With r²SCAN+rVV10, we obtain for W_2 cluster on the clean m-WO3(001) surface (lowest flat-lying form) (remark: an atom lies within the surface) a shortest W-W distance in the cluster of 2.42 Å, a shortest bond length to surface O of 1.87 Å, a qB(cluster) of 2.82 e, a net Hirshfeld spin moment of the cluster of 0.7 μ_B and a cluster adhesion energy referenced to the unrelaxed gas-phase cluster in its supported shape (positive means bound) of 8.61 eV.